First-principles data

HSE06 predicts that a β-BaP2O6(011) slab (top layer BaO, then PO2, from the bulk band edges) has an IP of 7.11 eV.
r2SCAN gives NiAs-type FeSb (P63/mmc) a Fermi-level density of states g(EF) in the presence of SOC of 0.49 per eV per atom.
r2SCAN gives the (101) surface of TiFePt2 (I4/mmm) (ending in half a plane of Ti over Pt) a workfunction of 3.74 eV.
r2SCAN gives a LaAu2(SO4)4(10-1) slab (C2/m) (top layer 2 O, then 2 O, 2 O and 2 S, from the bulk band edges) an IP of 7.12 eV.
r2SCAN gives an YCu2Si2(103) slab (I4/mmm) (top layer Cu, then Si) a workfunction of 4.18 eV.
r²SCAN with HSE06 band edges predicts that antisite nitrogen on the gallium sublattice in Ca6GaN5 (P6_3/mcm) (in the growth limit that most favours this defect) (remark: further charges may be stable) has a midgap formation energy of 1.89 eV.
HSE06 gives a SnGe2Si(001) slab (I-42d) (top layer SnSi, then 2 Ge, from the bulk band edges) an electron affinity (EA) of 3.65 eV.
r²SCAN with HSE06 band edges gives a nitrogen dopant on an oxygen site in AlGeO3 (P-31m) a number of unpaired spins in charge state 0 of 1 and a number of unpaired spins in charge state -1 of 0.00.
r2SCAN predicts that electron self-trapping in Ba2Mg(BO3)2 (R-3m) has a self-trapping energy of 0.84 eV, an Ec − Et of 2.91 eV, a structural distortion energy ΔE_dist of 2.07 eV and a migration barrier of 0.70 eV.
RPA+ on r²SCAN's orbitals predicts that Hf_i migration in diamond-cubic Si (q = 0, unpaired electrons: 2) (remark: If the spin changes on the way, to 0 unpaired electrons, the barrier in HSE06 could be as low as 2.17 eV; r2SCAN's gap at that k-point is only 0.40 eV in one structure, and the RPA is unsure at small gaps; r2SCAN's own value at that k-point differs by 0.38 eV from that with the cell's usual sampling, so the defect's levels disperse or its state differs) has a migration energy Em for 3D transport of 2.35 eV.
HSE06 predicts that the (010) surface of NiCrO4 (Cmcm) (ending in 2 O over Cr, from the bulk band edges) has an IP of 9.43 eV.
r²SCAN+rVV10 gives Y3ZnC3 (Pmma) an E_exf per unit area of 226.3 meV Å⁻², an E_exfoliation of 404 meV atom⁻¹, a Fermi-level DOS of the isolated layer of 0.46 per eV per atom, a monolayer work function of 4.73 eV and a net magnetic moment of the monolayer of 0.80 μB per formula unit.
r²SCAN+U predicts that a MnSiO3(110) slab (C2/c) (top layer O, then Mn, from the bulk band edges) has an electron affinity (EA) of 3.24 eV.
r²SCAN+rVV10 predicts that a C11H18CdO10(100) slab (P-1) (top layer O (out of H2O), then H (out of CH2), H (out of HO), CO2 (out of CHO2), H (out of CHO2), O (out of HO), CH (out of CH2), 2 H (out of H2O) and 2 C) has a computed Eg(surface) of 3.88 eV.
r2SCAN predicts that a self-trapped hole (STH) in AgZn3InS5 (P1) (remark: no self-trapped carrier was found) has a self-trapping energy of 0.00 eV.
r²SCAN+rVV10 predicts that a Hg3ZrS2Cl6(100) slab (P2_1/c) (top layer Cl, then Cl and Zr, from the bulk band edges) has an electron affinity (EA) of 5.22 eV.
HSE06 gives a magnesium dopant on an aluminum site in AgCd2AlO4 (I-42m) (remark: further charges may be stable) a (0/−) defect level above the top of the valence band of 0.61 eV and a (0/−) defect level below the bottom of the conduction band of 0.75 eV.
r²SCAN with HSE06 band edges gives Hf3SiO8 (I-42m) a p-type pinning energy E_pin(p) − E_VBM of 1.55 eV and an n-type doping limit below the CBM of 1.04 eV.
r2SCAN predicts that Pd_i migration in wurtzite AlN (q = 0) (remark: this method missed its lab check) has an activation energy for migration in the (0 0 1) plane of 1.08 eV.
r²SCAN with HSE06 band edges gives an aluminum dopant on a zinc site in Zn3BeSe4 (I-42m) (Wyckoff position 4d (0, 0.5, 0.25), growth conditions most favorable for the defect) (remark: further charges may be stable) a midgap formation energy of -0.05 eV.
r²SCAN+rVV10 gives an As2S5(100) slab (Fdd2) (top layer S (out of AsS), then As (out of AsS) and S) a specific surface energy of 0.37 J m-2.
r²SCAN+rVV10 with HSE06 band edges predicts that a tellurium vacancy defect in HgCd3Te4 (P-43m) (in the growth limit that most favours this defect) (remark: further charges may be stable) has a formation energy at the VBM for charge state +2 of 0.87 eV, a formation energy at the VBM for charge state +1 of 1.96 eV and a formation energy at the VBM for charge state 0 of 1.86 eV.
HSE06 predicts that a nitrogen dopant on a sulfur site in Ba2BiInS5 (Cmc2_1) (site at 0 0.04 0.63, multiplicity 4, Wyckoff letter a) has a (+/0) defect level above the top of the valence band of 0.34 eV, a (+/0) defect level below the bottom of the conduction band of 1.94 eV, a (0/−) defect level above the top of the valence band of 0.50 eV and a (0/−) defect level below the bottom of the conduction band of 1.77 eV.
HSE06 predicts that a CuHg2AlTe4(110) slab (Pmn2_1) (top layer Al, then Te, from the bulk band edges) has an electron affinity (EA) of 4.18 eV.